Calculated properties

When monoclinic SnGe₂SSeTe in No. 8 is calculated with HSE06 (remark: doubtful: it relaxed to a cell whose proportions differ from the given one's by over 8%), the cell volume per atom is 26.6 A^3/atom.